First-principles data

formula & case & functional & remark & d(Sr–O) between the attacked and leaving atoms [Å] & interatomic distance from the attacked Sr center to the N of the reacting molecule [Å] & N(molecule)–H(transferred) distance [Å] & distance between the leaving-group oxygen and the transferring hydrogen [Å] \\
\hline
glassy SrTiO$_{3}$ & reaction Sr-O + NH3 → Sr-NH2 + H-O of one molecule with one Sr-O bond, at one 2.54 Å bond picked for a low transition state, with the attacked Sr bonded to 6 O, and the leaving O to 1 Ti and 3 Sr at angles of 98°, 109° and 133° to the bond, with the molecule beside it, before it reacts & r²SCAN+rVV10 & a learned potential made the glass; other bonds change too & 2.58 & 3.03 & 1.03 & 2.09 \\